First-principles data

| crystal | space group | theory | remark | E_form [eV/atom] |
|---|---|---|---|---|
| monoclinic Sc6Te3S2 | C2, no. 5 | DFT-PBEsol | - | -1.31 |
| orthorhombic MnCd6 | Cmcm, no. 63 | PET-OMat-S (machine-learned potential) | - | 0.08 |
| tetragonal Cr3Ni12Zn | P4/mmm, no. 123 | DFT-PBEsol | - | -0.05 |
| Y4AuCu2Zn | R-3m | MS-PBEl | doubtful: it includes the strain energy of another functional's geometry | -0.47 |
| orthorhombic Sc6Ru5Ag | Immm, no. 71 | vdW-DF2 | doubtful: it includes the strain energy of another functional's geometry | -0.61 |
| orthorhombic ZrTiCoGe | Pmc21, no. 26 | DFT-PBEsol | - | -0.58 |
| SiC2N4 | Pn-3m | DFT-PBEsol | doubtful: two programs disagree under PBEsol | -0.19 |
| YAg8 | I4/mmm | r²SCAN-L | doubtful: it includes the strain energy of another functional's geometry | -0.04 |
| tetragonal Pb4SnSe2Te3 | I4mm, no. 107 | DFT-r2SCAN | - | -0.50 |
| monoclinic Ag2Te2Se | C2/m, no. 12 | DFT-r2SCAN | doubtful: it includes the strain energy of another functional's geometry | 0.00 |
| orthorhombic titanium diselenide (TiSe2) | Pca21, no. 29 | DFT-PBEsol | - | -0.96 |
| cubic CsRb2CrF6 | Fm-3m, no. 225 | DFT-r2SCAN | - | -3.06 |